Ag₂CuPS₄ (I-4, #82), As_P defect, 1-in-4 replacement by DFT-PBEsol -> computed widest gap near the Fermi level 0.721 eV, computed gap between filled and empty levels 0.721 eV